compound, space group, method, remark, enthalpy of mixing ΔH_mix from the P-62m end members Na3Ba3P2Sb and Na3Ca3P2Sb [meV atom⁻¹]
Na3Ba2CaP2Sb, "Amm2, #38", HSE06, doubtful: it includes the strain energy of another functional's geometry, 7.366